Formula  Case  Method  Remark  Core-level C 1s binding energy (from the vacuum level of the adsorbate-free surface, calibrated to one measured line) [eV]
α-cristobalite SiO2(101) with 4.9 single silanols per nm²  C atom (in C2H8AlHfO3; bonded to 3 H and Al; one of 2 alike) of the adsorbed product of the step Hf-O-H* + AlMe3 → Hf-O-AlMe2* + CH4 (earlier: HfCl4 binds at O-H and loses Cl as HCl, then H2O replaces the grafted group's Cl with OH, releasing HCl (three times)), coverage 0.61 per nm²  r2SCAN ΔSCF on r2SCAN+rVV10 geometries  its lab check passed, but had no case like this; the product may have lower forms  289.00